Computed values

Within r²SCAN ΔSCF on r²SCAN+rVV10 geometries, a surface Zn atom (bonded to 4 O; 1.3 Å below the adsorbate-free surface's top heavy atom; one of 2 alike) beside the adsorbed product of the step O-H* + AlCl3 → O-AlCl2* + HCl on hydroxylated wurtzite ZnO(0001) (5.6 bridging OH/nm²) (adsorption density 0.92 nm⁻²) (remark: its lab check passed, but had no case like this; the slab has an unscreened polarization field; the slab's own field lowers the top's lines by roughly 0.2 eV against the substrate's; the product may have lower forms) is found to have a Zn 2p3/2 binding energy shift relative to the substrate peak of 0.43 eV and an initial-state contribution to the Zn 2p3/2 core-level shift relative to the substrate peak of 0.21 eV.
Within HSE06 ΔSCF on r²SCAN+rVV10 geometries, a Zn atom (bonded to 2 C, and to N of the surface) of intact adsorbed ZnEt2 on (0001) surface of β-Si3N4 with NH2 and NH coverages of 6.0 and 6.0 nm⁻² (adsorption density 0.67 nm⁻²) (remark: not checked against measurements) is found to have a core-level Zn 2p3/2 binding-energy shift (relative to Zn bonded to 2 C in gaseous ZnEt2) of -3.03 eV.
Within r²SCAN ΔSCF on r²SCAN+rVV10 geometries, a Zn atom (in C2H5Zn; bonded to C, and to 2 O of the surface) of reacted ZnEt2 (split into C2H5Zn (on O) and C2H5 (on In)) on clean surface of InGaZnO4 in the amorphous phase (adsorption density 0.86 nm⁻²) (remark: its lab check passed, but had no case like this; one small patch, and a learned potential made the glass; other products may be lower) is found to have a Zn 2p3/2 binding energy shift relative to the substrate peak of 0.06 eV, an initial-state contribution to the Zn 2p3/2 core-level shift relative to the substrate peak of 0.25 eV and a final-state contribution to the Zn 2p3/2 core-level shift relative to the substrate peak of -0.19 eV.
A Zn atom (in CH3Zn; bonded to C, and to 2 Si and 2 Ni of the surface) of reacted ZnMe2 (split into CH3Zn (on Ni and Si) and CH3 (on Si)) on bare Pnma-NiSi(010) (shortest cell edge along b) (adsorption density 0.89 nm⁻²) was studied in PBEsol ΔSCF on r²SCAN+rVV10 geometries (remark: not checked against measurements; the thin slab distorts; the surface is metastable, as it has a lower form; other products may be lower), where its core-level Zn 2p3/2 binding-energy shift (relative to Zn bonded to 2 C in gaseous ZnMe2, after adding the adsorbate-free surface's work function) equals -2.64 eV.
Within RPBE ΔSCF on r²SCAN+rVV10 geometries, a Zn atom (bonded to 3 Ru of the surface) of the adsorbed product of the step ZnEt* → Zn* + Et* (earlier: ZnEt2 dissociates at its bond to Et) on Ru(0001) (clean surface) (adsorption density 0.99 nm⁻²) (remark: not checked against measurements; the product may have lower forms) is found to have a core-level Zn 2p3/2 binding-energy shift (relative to Zn bonded to 2 C in gaseous ZnEt2, after adding the adsorbate-free surface's work function) of -2.18 eV.
Within r²SCAN ΔSCF on r²SCAN+rVV10 geometries, a Zn atom (bonded to 4 O) of gaseous bis(acetylacetonato)zinc (Zn(acac)2) (free molecule) (remark: its lab check passed, but lacked some of these elements) is found to have a core-level Zn 2p3/2 binding-energy shift (relative to Zn bonded to 2 C in gaseous ZnMe2) of -1.65 eV, an initial-state part of the Zn 2p3/2 shift (relative to Zn bonded to 2 C in gaseous ZnMe2) of -1.90 eV and a final-state (screening) part of the Zn 2p3/2 shift (relative to Zn bonded to 2 C in gaseous ZnMe2) of 0.25 eV.
A Zn atom (bonded to 2 C, and to 2 Al of the surface) of intact adsorbed ZnEt2 on Al(111) (clean surface) (adsorption density 0.91 nm⁻²) was studied in r²SCAN ΔSCF on r²SCAN+rVV10 geometries (remark: not checked against measurements; at best metastable, as a reacted form is lower), where its core-level Zn 2p3/2 binding-energy shift (relative to Zn bonded to 2 C in gaseous ZnEt2, after adding the adsorbate-free surface's work function) equals -3.07 eV, its initial-state part of the Zn 2p3/2 shift (relative to Zn bonded to 2 C in gaseous ZnEt2, after adding the adsorbate-free surface's work function) equals 0.40 eV and its final-state (screening) part of the Zn 2p3/2 shift (relative to Zn bonded to 2 C in gaseous ZnEt2, after adding the adsorbate-free surface's work function) equals -3.47 eV.